Within HSE06, Te2SeO7 (Pmn21) is found to have a calculated minimum direct band gap of 4.62 eV and a calculated band gap with SOC of 4.42 eV.